Calculated properties

Calculations on a carbon substitutional on tellurium in ZnTe (defects of charge -2 at 1 × 10²⁰ cm⁻³, no scattering by free electrons or holes) with r2SCAN + T-matrix and Boltzmann transport (remark: this method missed its lab check on dopants that give free carriers; the defect's scattering is probably a little low) yield an average defect scattering rate of 0.5 THz phonons from the force-constant difference alone of 0.096 ns⁻¹, an average defect scattering rate of 1 THz phonons from the force-constant difference alone of 2.3 ns⁻¹, an average defect scattering rate of 1.5 THz phonons from the force-constant difference alone of 35 ns⁻¹ and an average defect scattering rate of 2 THz phonons from the force-constant difference alone of 93 ns⁻¹.
With PBEsol (partly with r2SCAN force constants) + T-matrix and Boltzmann transport, we obtain for a silver substitutional on zinc in GaInZnO₄ (space group R3m) (modeled as ordered, q = +1 defects at 1E20/cm³, no phonon scattering by electrons or holes) (remark: the same calculation in r2SCAN missed its lab check on dopants that give free carriers; the defect's scattering is probably a little low; the real, disordered material conducts heat much less well) an average defect scattering rate of 0.5 THz phonons from the force-constant difference alone of 0.044 ns⁻¹, an average defect scattering rate of 1 THz phonons from the force-constant difference alone of 0.76 ns⁻¹, an average defect scattering rate of 1.5 THz phonons from the force-constant difference alone of 5.2 ns⁻¹, an average defect scattering rate of 2 THz phonons from the force-constant difference alone of 37 ns⁻¹, an average defect scattering rate of 3 THz phonons from the force-constant difference alone of 75 ns⁻¹ and an average defect scattering rate of 4 THz phonons from the force-constant difference alone of 43 ns⁻¹.
With HSE06 (partly with r2SCAN force constants) + T-matrix and Boltzmann transport, we obtain for interstitial Fe in α-Al2O3 (space group R-3c) (charge +1, 3 unpaired electrons, no free-carrier scattering, 1e20 defects/cm³) (remark: the same calculation in r2SCAN missed its lab check on dopants that give free carriers; the defect's scattering is probably a little low; leaves out scattering by the defect's spin or reorientation) an average defect scattering rate of 2 THz phonons from the force-constant difference alone of 2.4 ns⁻¹, an average defect scattering rate of 3 THz phonons from the force-constant difference alone of 15 ns⁻¹, an average defect scattering rate of 4 THz phonons from the force-constant difference alone of 60 ns⁻¹, an average defect scattering rate of 6 THz phonons from the force-constant difference alone of 160 ns⁻¹, an average defect scattering rate of 8 THz phonons from the force-constant difference alone of 170 ns⁻¹ and an average defect scattering rate of 12 THz phonons from the force-constant difference alone of 160 ns⁻¹.
Calculations on a platinum substitutional on aluminum in AlN (defect charge +1, spin moment 2 μB, concentration 1·10²⁰ cm⁻³, neglecting scattering by free electrons and holes) with HSE06 (partly with r2SCAN force constants) + T-matrix and Boltzmann transport (remark: the same calculation in r2SCAN missed its lab check on dopants that give free carriers; the defect's scattering is probably a little low; leaves out scattering by the defect's spin or reorientation) yield an average defect scattering rate of 2 THz phonons from the force-constant difference alone of 1.6 ns⁻¹, an average defect scattering rate of 3 THz phonons from the force-constant difference alone of 13 ns⁻¹, an average defect scattering rate of 4 THz phonons from the force-constant difference alone of 100 ns⁻¹, an average defect scattering rate of 6 THz phonons from the force-constant difference alone of 170 ns⁻¹, an average defect scattering rate of 8 THz phonons from the force-constant difference alone of 110 ns⁻¹ and an average defect scattering rate of 12 THz phonons from the force-constant difference alone of 92 ns⁻¹.
With HSE06 (partly with r2SCAN force constants) + T-matrix and Boltzmann transport, we obtain for an antimony substitutional on selenium in ZnSe (defects of charge -1 at 1 × 10²⁰ cm⁻³, no scattering by free electrons or holes) (remark: the same calculation in r2SCAN missed its lab check on dopants that give free carriers; the defect's scattering is probably a little low; the change in the bonds probably reaches beyond the atoms calculated) an average defect scattering rate of 0.5 THz phonons from the force-constant difference alone of 0.011 ns⁻¹, an average defect scattering rate of 1 THz phonons from the force-constant difference alone of 0.24 ns⁻¹, an average defect scattering rate of 1.5 THz phonons from the force-constant difference alone of 3.5 ns⁻¹, an average defect scattering rate of 2 THz phonons from the force-constant difference alone of 31 ns⁻¹ and an average defect scattering rate of 3 THz phonons from the force-constant difference alone of 29 ns⁻¹.
With HSE06 (partly with r2SCAN force constants) + T-matrix and Boltzmann transport, we obtain for K on Ga's site in β-Ga2O3 (space group C2/m) (octahedral Ga site, charge -2, no free-carrier scattering, 1e20 defects/cm³) (remark: the same calculation in r2SCAN missed its lab check on dopants that give free carriers; the defect's scattering is probably a little low) an average defect scattering rate of 1.5 THz phonons from the force-constant difference alone of 4.5 ns⁻¹, an average defect scattering rate of 2 THz phonons from the force-constant difference alone of 33 ns⁻¹, an average defect scattering rate of 3 THz phonons from the force-constant difference alone of 95 ns⁻¹, an average defect scattering rate of 4 THz phonons from the force-constant difference alone of 120 ns⁻¹ and an average defect scattering rate of 6 THz phonons from the force-constant difference alone of 96 ns⁻¹.
With PBEsol (partly with r2SCAN force constants) + T-matrix and Boltzmann transport, we obtain for a bromine substitutional on oxygen in ZnO (defects of charge +1 at 1 × 10²⁰ cm⁻³, no scattering by free electrons or holes) (remark: the same calculation in r2SCAN missed its lab check on dopants that give free carriers; the defect's scattering is probably a little low; the longest shear waves are probably too slow) an average defect scattering rate of 0.5 THz phonons from the force-constant difference alone of 0.012 ns⁻¹ and an average defect scattering rate of 1 THz phonons from the force-constant difference alone of 0.26 ns⁻¹.
Calculations on niobium on a lattice site in Ge (charge state +1, off-site Nb (interstitial–vacancy-like), free-carrier scattering neglected, defect concentration 1×10²⁰ cm⁻³) with HSE06 (partly with r2SCAN force constants) + T-matrix and Boltzmann transport (remark: the same calculation in r2SCAN missed its lab check on dopants that give free carriers; rough, as its electronic state depends on the k-points; the force constants are rough) yield an average defect scattering rate of 0.5 THz phonons from the force-constant difference alone of 0.068 ns⁻¹, an average defect scattering rate of 1 THz phonons from the force-constant difference alone of 1.2 ns⁻¹, an average defect scattering rate of 1.5 THz phonons from the force-constant difference alone of 11 ns⁻¹, an average defect scattering rate of 2 THz phonons from the force-constant difference alone of 78 ns⁻¹, an average defect scattering rate of 3 THz phonons from the force-constant difference alone of 140 ns⁻¹ and an average defect scattering rate of 4 THz phonons from the force-constant difference alone of 180 ns⁻¹.
With HSE06 (partly with r2SCAN force constants) + T-matrix and Boltzmann transport, we obtain for a gold substitutional on silicon in zinc-blende Ge₀.₅Si₀.₅ (modeled as ordered, q = +1 defects at 1E20/cm³, no phonon scattering by electrons or holes) (remark: the same calculation in r2SCAN missed its lab check on dopants that give free carriers; rough, as its electronic state depends on the k-points; the real, disordered material conducts heat much less well; rough, as an atom is too loosely held to be harmonic; the force constants are rough) an average defect scattering rate of 0.5 THz phonons from the force-constant difference alone of 11 ns⁻¹, an average defect scattering rate of 1 THz phonons from the force-constant difference alone of 380 ns⁻¹, an average defect scattering rate of 1.5 THz phonons from the force-constant difference alone of 63 ns⁻¹, an average defect scattering rate of 2 THz phonons from the force-constant difference alone of 44 ns⁻¹, an average defect scattering rate of 3 THz phonons from the force-constant difference alone of 120 ns⁻¹ and an average defect scattering rate of 4 THz phonons from the force-constant difference alone of 100 ns⁻¹.
Calculations on magnesium in an interstitial position in InAs (defects of charge +2 at 1 × 10²⁰ cm⁻³, no scattering by free electrons or holes) with r2SCAN + T-matrix and Boltzmann transport (remark: this method missed its lab check on dopants that give free carriers; the defect's scattering is probably a little low; the host's gap nearly or wholly closes in this functional) yield an average defect scattering rate of 0.5 THz phonons from the force-constant difference alone of 0.033 ns⁻¹, an average defect scattering rate of 1 THz phonons from the force-constant difference alone of 1.5 ns⁻¹, an average defect scattering rate of 1.5 THz phonons from the force-constant difference alone of 37 ns⁻¹ and an average defect scattering rate of 2 THz phonons from the force-constant difference alone of 77 ns⁻¹.
With PBEsol (partly with r2SCAN force constants) + T-matrix and Boltzmann transport, we obtain for platinum in an interstitial position in GaAs (neutral point defects, number density 1·10²⁰ cm⁻³) (remark: the same calculation in r2SCAN missed its lab check; rough, as an atom is too loosely held to be harmonic) an average defect scattering rate of 0.5 THz phonons from the force-constant difference alone of 0.20 ns⁻¹, an average defect scattering rate of 1 THz phonons from the force-constant difference alone of 59 ns⁻¹, an average defect scattering rate of 1.5 THz phonons from the force-constant difference alone of 39 ns⁻¹, an average defect scattering rate of 2 THz phonons from the force-constant difference alone of 95 ns⁻¹, an average defect scattering rate of 3 THz phonons from the force-constant difference alone of 90 ns⁻¹ and an average defect scattering rate of 4 THz phonons from the force-constant difference alone of 55 ns⁻¹.
Calculations on interstitial Cr in 3C-SiC (space group F-43m) (charge +1, 5 unpaired electrons, no free-carrier scattering, 1e20 defects/cm³) with PBEsol (partly with r2SCAN force constants) + T-matrix and Boltzmann transport (remark: the same calculation in r2SCAN missed its lab check on dopants that give free carriers; the defect's scattering is probably a little low; leaves out scattering by the defect's spin or reorientation) yield an average defect scattering rate of 2 THz phonons from the force-constant difference alone of 0.12 ns⁻¹, an average defect scattering rate of 3 THz phonons from the force-constant difference alone of 0.68 ns⁻¹, an average defect scattering rate of 4 THz phonons from the force-constant difference alone of 2.4 ns⁻¹, an average defect scattering rate of 6 THz phonons from the force-constant difference alone of 15 ns⁻¹, an average defect scattering rate of 8 THz phonons from the force-constant difference alone of 86 ns⁻¹ and an average defect scattering rate of 12 THz phonons from the force-constant difference alone of 150 ns⁻¹.
With HSE06 (partly with r2SCAN force constants) + T-matrix and Boltzmann transport, we obtain for chlorine in an interstitial position in cubic BAs (defects of charge +1 at 1 × 10²⁰ cm⁻³, no scattering by free electrons or holes) (remark: the same calculation in r2SCAN missed its lab check on dopants that give free carriers; from a small supercell, whose images affect the defect strongly; rough, as an atom is too loosely held to be harmonic) an average defect scattering rate of 1.5 THz phonons from the force-constant difference alone of 0.26 ns⁻¹, an average defect scattering rate of 2 THz phonons from the force-constant difference alone of 1.3 ns⁻¹, an average defect scattering rate of 3 THz phonons from the force-constant difference alone of 77 ns⁻¹, an average defect scattering rate of 4 THz phonons from the force-constant difference alone of 43 ns⁻¹, an average defect scattering rate of 6 THz phonons from the force-constant difference alone of 61 ns⁻¹ and an average defect scattering rate of 8 THz phonons from the force-constant difference alone of 72 ns⁻¹.
Calculations on a lanthanum substitutional on boron in cubic BN (defects of charge +2 at 1 × 10²⁰ cm⁻³, no scattering by free electrons or holes) with HSE06 (partly with r2SCAN force constants) + T-matrix and Boltzmann transport (remark: the same calculation in r2SCAN missed its lab check on dopants that give free carriers; the defect's scattering is probably a little low; from a small supercell, whose images affect the defect strongly) yield an average defect scattering rate of 3 THz phonons from the force-constant difference alone of 0.24 ns⁻¹, an average defect scattering rate of 4 THz phonons from the force-constant difference alone of 0.81 ns⁻¹, an average defect scattering rate of 6 THz phonons from the force-constant difference alone of 4.7 ns⁻¹, an average defect scattering rate of 8 THz phonons from the force-constant difference alone of 19 ns⁻¹, an average defect scattering rate of 12 THz phonons from the force-constant difference alone of 180 ns⁻¹ and an average defect scattering rate of 16 THz phonons from the force-constant difference alone of 170 ns⁻¹.